Simulation summary

1. 3C polytype of SiC (F-43m) with arsenic substituting for 3.7% of the silicon at a dopant density of 1.8×10²¹ cm⁻³, without spin-orbit coupling, periodic arrangement of neutral dopant atoms, undoped bulk r2SCAN cell dimensions: TASK on r2SCAN geometries (remark: not checked against measurements) Fermi level above the conduction band edge 0.754 eV
2. 180-degree domain wall lying in (100) in ferroelectric Pca21 HfO2, with the tetragonal pattern kept and the polar layers shifted by half a cell: LDA on r2SCAN+rVV10 geometries (remark: not checked against measurements) wall energy 520 mJ/m²
3. the reaction AlHF2* → AlHF* + F* on Al/Co-terminated CoAl(110): r2SCAN+rVV10//rev-vdW-DF2 (remark: the same calculation in rev-vdW-DF2 missed its lab check; the slab's lower magnetic state isn't used) activation barrier from the adsorbed reactant 0.63 eV, energy of the transition state relative to the gas-phase reactant -2.42 eV
4. α-cristobalite SiO2(101) with a single-silanol density of 4.9 × 10^14 cm⁻², etch step (*O)SiF3 + HF(g) → *OH + SiF4(g) (HF breaking the last Si-O back bond; once the site has reacted with 2 HF), simulation cell with a 1.63 nm² cross-section parallel to the surface: transition-state theory on ωB97M-V//r2SCAN+rVV10 (remark: r2SCAN+rVV10 missed its lab check on barriers) log10 of the rate of crossing the barrier in s⁻¹ (from the gas at 1 Torr, per free site, 25 °C) -9.3, log10 of the rate of crossing the barrier in s⁻¹ (from the gas at 1 Torr, per free site, 250 °C) -4.5, log10 of the rate of crossing the barrier in s⁻¹ (from the gas at 1 Torr, per free site, 600 °C) -1.8, log10 of the rate constant of crossing the barrier in s⁻¹ (from the adsorbed state, 25 °C) -8.7, log10 of the rate constant of crossing the barrier in s⁻¹ (from the adsorbed state, 250 °C) 0.3, log10 of the rate constant of crossing the barrier in s⁻¹ (from the adsorbed state, 600 °C) 5.1